Computed values

A Zn atom (bonded to 4 O; 3.31 Å from the defect) at an O vacancy holding one H (charge -1; as H on metal; the missing O was bonded to 2 In, 1 Ga and 1 Zn; nearest metals In at 2.1 Å, Ga at 2.1 Å, Zn at 2.2 Å, In at 2.3 Å and Zn at 3.3 Å) in InGaZnO₄ (amorphous) was studied in HSE06 on r2SCAN geometries (remark: such values missed their lab check; a learned potential made the glass; it may ionize in a larger cell; metals trap two of the electrons, and in HSE06 such forms are almost never as stable as charge +1; the sign means little, as η is near 1), where its electric quadrupole interaction constant C_Q(⁶⁷Zn) equals -18.0 MHz. Within HSE06 on r2SCAN geometries, a Zn atom (bonded to 4 O at 1.92 to 2.13 Å) in non-crystalline In–Ga–Zn oxide with [In]:[Ga]:[Zn] = 1:3:2 (sample 5, generated by quenching, no defect introduced) (remark: such values missed their lab check; a learned potential made the glass) is found to have an electric quadrupole interaction constant C_Q(⁶⁷Zn) of 22.2 MHz. A Zn atom (neighbours O at 1.94, 1.94 and 2.01 Å; H at 1.70 Å; nearest metal In at 2.97 Å; 1.7 Å from the defect) at interstitial H (charge -1; as H on metal; nearest metals Zn at 1.7 Å, Zn at 1.8 Å, In at 2.4 Å, In at 3.2 Å and Ga at 3.2 Å) in non-crystalline In–Ga–Zn oxide with [In]:[Ga]:[Zn] = 4:2:3 was studied in LAK on r2SCAN geometries (remark: such values missed their lab check; a learned potential made the glass; usually not the lowest form at this charge; includes a lasting rearrangement of the glass), where its electric quadrupole interaction constant C_Q(⁶⁷Zn) equals 22.4 MHz and its EFG asymmetry parameter η equals 0.47. Within r2SCAN with semicore states, a Zn atom (bonded to 4 O at 1.90 to 2.18 Å) in In-Zn-O in the amorphous phase (In:Zn at. ratio 1:3) (sample 3, generated by quenching, no defect introduced) (remark: such values missed their lab check; a learned potential made the glass) is found to have an electric quadrupole interaction constant C_Q(⁶⁷Zn) of 28.9 MHz. Within HSE06 on r2SCAN geometries, a Zn atom (bonded to 4 O; 3.99 Å from the defect) at interstitial H (charge -1; as a hydroxyl; nearest metals Ga at 2.4 Å, Zn at 2.5 Å, Zn at 2.6 Å, Zn at 2.7 Å and Ga at 2.9 Å) in amorphous In-Ga-Zn oxide (In:Ga:Zn = 1:3:6) (remark: such values missed their lab check; a learned potential made the glass; metals trap two of the electrons, and in HSE06 such forms are almost never as stable as charge +1; includes a lasting rearrangement of the glass) is found to have an electric quadrupole interaction constant C_Q(⁶⁷Zn) of -12.9 MHz. Within DFT (r2SCAN), a Zn atom (bonded to 4 O at 1.95 to 2.08 Å) in Ga-Zn-O in the amorphous phase (Ga:Zn at. ratio 1:5) (sample 2, generated by quenching, no defect introduced) (remark: such values missed their lab check; a learned potential made the glass) is found to have an electric quadrupole interaction constant C_Q(⁶⁷Zn) of 21.1 MHz and an EFG asymmetry parameter η of 0.41. Within LAK on r2SCAN geometries, a Zn atom (neighbours O at 1.96, 2.04, 2.08 and 2.09 Å; H at 1.73 Å; nearest metal Zn at 2.60 Å; 1.73 Å from the defect) at interstitial H (charge -1; as H on metal; nearest metals Zn at 1.7 Å, Zn at 1.7 Å, Zn at 1.8 Å, Zn at 2.8 Å and In at 3.2 Å) in In-Zn-O in the amorphous phase (In:Zn at. ratio 1:2) (remark: such values missed their lab check; a learned potential made the glass; it may ionize in a larger cell; usually not the lowest form at this charge) is found to have an electric quadrupole interaction constant C_Q(⁶⁷Zn) of 19.1 MHz and an EFG asymmetry parameter η of 0.84. Within DFT (r2SCAN), a Zn atom (bonded to 4 O; 3.55 Å from the defect) at an O vacancy holding one H (charge +1; as H on metal; the missing O was bonded to 4 Zn; nearest metals Zn at 2.0 Å, Zn at 2.0 Å, Zn at 2.0 Å, Zn at 3.0 Å and Zn at 3.4 Å) in non-crystalline In–Ga–Zn oxide with [In]:[Ga]:[Zn] = 1:1:4 (remark: such values missed their lab check; a learned potential made the glass) is found to have an electric quadrupole interaction constant C_Q(⁶⁷Zn) of 24.0 MHz and an EFG asymmetry parameter η of 0.02. Within DFT (r2SCAN), a Zn atom (bonded to 5 O; 3.02 Å from the defect) at interstitial H (charge +1; as a hydroxyl; nearest metals In at 2.5 Å, In at 2.7 Å, In at 2.7 Å, Zn at 2.8 Å and Zn at 3.0 Å) in non-crystalline In–Ga–Zn oxide with [In]:[Ga]:[Zn] = 5:1:6 (remark: such values missed their lab check; a learned potential made the glass) is found to have an electric quadrupole interaction constant C_Q(⁶⁷Zn) of -21.9 MHz and an EFG asymmetry parameter η of 0.33. A Zn atom (bonded to 4 O; 3.10 Å from the defect) at interstitial H (charge +1; as a hydroxyl; nearest metals In at 2.3 Å, In at 2.6 Å, In at 2.7 Å, In at 2.7 Å and Ga at 3.0 Å) in non-crystalline In–Ga–Zn oxide with [In]:[Ga]:[Zn] = 2:2:1 was studied in DFT (r2SCAN) (remark: such values missed their lab check; a learned potential made the glass; includes a lasting rearrangement of the glass), where its electric quadrupole interaction constant C_Q(⁶⁷Zn) equals 19.6 MHz and its EFG asymmetry parameter η equals 0.24. Within LAK on r2SCAN geometries, a Zn atom (bonded to 4 O; 3.63 Å from the defect) at an O vacancy (charge 0; the missing O was bonded to 1 In, 1 Ga and 2 Zn; nearest metals Ga at 1.8 Å, Zn at 1.9 Å, Zn at 2.4 Å, In at 2.5 Å and In at 3.4 Å) in non-crystalline In–Ga–Zn oxide with [In]:[Ga]:[Zn] = 3:1:2 (remark: such values missed their lab check; a learned potential made the glass) is found to have an electric quadrupole interaction constant C_Q(⁶⁷Zn) of -4.8 MHz. Within HSE06 on r2SCAN geometries, a Zn atom (bonded to 4 O; 3.72 Å from the defect) at interstitial H (charge -1; as H on metal; nearest metals In at 1.8 Å, Zn at 1.9 Å, In at 2.3 Å, Ga at 2.5 Å and Zn at 3.4 Å) in amorphous In-Ga-Zn oxide (In:Ga:Zn = 5:1:3) (remark: such values missed their lab check; a learned potential made the glass; usually not the lowest form at this charge) is found to have an electric quadrupole interaction constant C_Q(⁶⁷Zn) of 9.8 MHz. A Zn atom (bonded to 4 O at 1.91 to 2.11 Å) in non-crystalline In–Ga–Zn oxide with [In]:[Ga]:[Zn] = 2:3:1 (sample 2, generated by quenching, no defect introduced) was studied in r2SCAN with semicore states (remark: such values missed their lab check; a learned potential made the glass), where its electric quadrupole interaction constant C_Q(⁶⁷Zn) equals 15.9 MHz. A Zn atom (bonded to 4 O; 3.52 Å from the defect) at interstitial H (charge -1; as H on metal; nearest metals Ga at 1.7 Å, In at 1.9 Å, In at 3.0 Å, Ga at 3.0 Å and In at 3.2 Å) in amorphous In-Ga-Zn oxide (In:Ga:Zn = 2:1:2) was studied in HSE06 on r2SCAN geometries (remark: such values missed their lab check; a learned potential made the glass; usually not the lowest form at this charge), where its electric quadrupole interaction constant C_Q(⁶⁷Zn) equals 18.2 MHz. A Zn atom (with a share of the trapped electrons; neighbours O at 1.91, 1.97 and 2.32 Å; nearest metal Zn at 2.48 Å; 4.25 Å from the defect) at interstitial H (charge -1; as a hydroxyl; nearest metals Zn at 2.4 Å, Zn at 2.5 Å, In at 2.6 Å, Zn at 2.7 Å and In at 2.9 Å) in amorphous In-Zn oxide (In:Zn = 1:5) was studied in HSE06 on r2SCAN geometries (remark: such values missed their lab check; a learned potential made the glass; it may ionize in a larger cell; metals trap two of the electrons, and in HSE06 such forms are almost never as stable as charge +1), where its electric quadrupole interaction constant C_Q(⁶⁷Zn) equals 33.7 MHz and its EFG asymmetry parameter η equals 0.43. Within DFT (r2SCAN), a Zn atom (bonded to 4 O; 3.80 Å from the defect) at interstitial H (charge -1; as H on metal; nearest metals In at 1.7 Å, In at 1.9 Å, In at 2.7 Å, In at 2.8 Å and In at 3.4 Å) in In-Zn-O in the amorphous phase (In:Zn at. ratio 1:1) (remark: such values missed their lab check; a learned potential made the glass; usually not the lowest form at this charge; the sign means little, as η is near 1) is found to have an electric quadrupole interaction constant C_Q(⁶⁷Zn) of -26.6 MHz and an EFG asymmetry parameter η of 0.94.